Calculated properties

r2SCAN+rVV10 predicts that SiHMe3 adsorbed on bare Ta(110) (coverage 0.81 per nm², intact) (remark: at best metastable, as a reacted form is lower in r2SCAN+rVV10) has a shortest bond from adsorbate H to surface Ta of 1.95 angstrom, a largest Si-H bond length change upon adsorption of 0.050 angstrom and a largest Si-C bond length change upon adsorption of -0.011 angstrom.